First-principles data

Sr3Sc2O6 in I4/mmm was studied in GGA-PBEsol, where its electron effective mass m* equals 1.30 m_e.
Zn3BeSe4 in No. 215 (-1.5% [001] uniaxial strain) was studied in GLLB-SC, where its electron effective mass m* equals 0.16 m_e.
C5H13O3P in No. 14 was studied in rMS-RPBEl, where its electron effective mass m* equals 0.93 m_e.
Within rVV10, C5H4Br2OS2 in No. 15 (P = 4 GPa) is found to have an electron effective mass m* of 0.84 m_e.